DFT results

(0001)-oriented hexagonal WSi2 surface, 11.1-Å-thick slab / PBE / surface energy 1.91 J m⁻²
(001)-oriented rock-salt ZrN surface, 9.1-Å-thick slab / LDA (remark: doubtful: it includes the strain energy of another functional's geometry) / surface energy 1.87 J m⁻²
(10-10)-oriented ordered Mg0.5Zn0.5Se surface (space group #186), 3.6-Å-thick slab / PBE / surface energy 0.28 J m⁻²
(100)-oriented V2RuCoSi2 surface (space group #31), 7.4-Å-thick slab / PBE / surface energy 2.55 J m⁻²
(100)-oriented TiNbO4 surface (space group #119), 7.8-Å-thick slab / CHGNet 0.3.0 (machine-learned potential) / surface energy 0.43 J m⁻²
(110)-oriented CoAgAl2 surface (space group #123), 6.0-Å-thick slab / PET-OMat-S (machine-learned potential) / surface energy 1.35 J m⁻²
PdNiSi2 (space group P21/m), (001) surface, 11.7 Å film / MACE-MPA-0 (machine-learned potential) / surface energy 1.56 J m⁻²
(11-20)-oriented SnGe2SeTe2 surface (space group #156), 8.3-Å-thick slab / PBE (remark: doubtful: it includes the strain energy of another functional's geometry) / surface energy 0.20 J m⁻²